First-principles data

At the GGA-PBEsol level, Ga2AlN2As (P3m1) shows a softest optical mode frequency at q = 0 (negative if unstable) of 58.55 1/cm, a basal-plane resistivity due to electron-phonon scattering at room temperature of 58.38 μΩ-cm, a phonon-limited electrical resistivity ρ$_{c}$ at room temperature of 72.20 μΩ-cm, an electron-phonon coupling parameter of 0.669 and an electronic mean free path ℓ at room temperature of 4.615 nm.

At the DFT-LDA level, CsRbMg$_{2}$Sb$_{2}$ (cesium rubidium magnesium antimonide) (P4mm) shows a cell volume per atom of 33.1 Å³ per atom.

At the HSE level, BaSr$_{2}$CaSe$_{4}$ (barium strontium calcium selenide) (P2/m) (-3% uniaxial deformation along [100]) shows a unit-cell parameter a of 7.475 Å, a cell parameter along the b axis of 4.483 Å, a cell length c of 7.781 Å, a volumetric mass density of 4.512 g/cm³, a nearest-neighbor distance averaged over all atoms of 3.082 Å and a shortest Sr nearest-neighbour distance of 3.053 Å.

At the r²SCAN level, NbMoB$_{2}$ (niobium molybdenum boride) (Pmc2$_{1}$) shows an E$_{form}$ of -0.68 eV per atom.

At the HSE level, Ag3Pt (I4/mmm) (remark: without LO-TO splitting) shows a top zone-centre optical mode of 175 1/cm.

According to HSE, Ba$_{4}$Pd$_{4}$SeTe$_{3}$ (Imm2) has an E$_{form}$ of -1.47 eV per atom.

At the r2SCAN+D3(BJ) level, W$_{2}$MoS$_{6}$ (tungsten molybdenum sulfide) (Cm) ((001) in-plane biaxial strain of +1.2%) shows a maximum distance from S to its first-shell neighbors of 2.412 Å and a relative change in the (001) interplanar spacing of -0.344 %.

At the r²SCAN level, the Ta-Mo-Au compound Ta$_{2}$MoAu (Fm-3m) shows a softest optical mode frequency at q = 0 (negative if unstable) of 116.3 1/cm.

At the r²SCAN level, Rb2NaAuO (P4/mmm) shows an electron effective mass m* of 0.38 m₀.

At the HISS level, HfPd2In (Fm-3m) shows a cell volume per atom of 17.5 Å³ per atom.

At the HISS+SOC level, Ti6AgSb2 (P-62m) shows a cell volume per atom of 18.0 Å³ per atom.

According to HISS, CuIn$_{3}$Sb$_{2}$Te$_{2}$ (P-4m2) (-2% uniaxial deformation along [100]) has a cell volume per atom of 32.0 Å³ per atom.

At the optB88-vdW level, wolframite-type indium tantalate (+1% biaxial strain in (001), no Poisson relaxation) shows a calculated E$_{g}$^dir of 3.765 eV.

According to DFT-LDA, InAsO4 (I41/a) has a softest optical mode frequency at q = 0 (negative if unstable) of 126.5 1/cm, an orientationally averaged electronic relative permittivity ε$_{r}$,∞ of 4.632 and a direction-averaged n(0) of 2.152.

At the rVV10 level, Ca$_{2}$LaSe$_{3}$ (calcium lanthanum selenide) (Immm) shows a softest optical mode frequency at q = 0 (negative if unstable) of 83.70 1/cm.

At the DFT-LDA level, orthorhombic potassium cyanide (Pmmn) (shear strain of +6.75% between the [001] and [100] directions) shows an energy relative to the unstrained structure of 1.333 meV per atom and a tangential stress of 0.395 GPa.

At the evGW@r2SCAN level, LaAlTa$_{2}$O$_{8}$ (lanthanum aluminum tantalum oxide) (Cmmm) shows a calculated E$_{g}$ of 5.13 eV.

According to r²SCAN, FeAs$_{2}$ (iron diarsenide) (Pnnm) (at 2 GPa) has a maximum distance from Fe to its first-shell neighbors of 2.353 Å and a relative volume change of -1.286 %.

According to r2SCAN+rVV10, Ge$_{2}$Se$_{3}$Sn$_{2}$Te (Pm) has an E$_{form}$ of -0.26 eV per atom.

According to r²SCAN, AuIrSe$_{2}$ (gold iridium selenide) (R-3m) has an E$_{form}$ of -0.28 eV per atom.

According to HSE, CLaN$_{2}$O$_{2}$Y (P3m1) has a cell volume per atom of 15.2 Å³ per atom.

At the HSE level, Sr3In2SnGe (Imm2) (on the lattice of Sr3Al2SnGe) shows a calculated E$_{g}$ of 0.00 eV.

At the DSH level, GeLi$_{2}$PbS$_{4}$ (I-42m) shows a calculated E$_{g}$^dir of 3.370 eV.

According to SCAN+rVV10, AgAl$_{3}$Cu$_{2}$ScZr$_{2}$ (Amm2) has an E$_{form}$ of -0.50 eV per atom.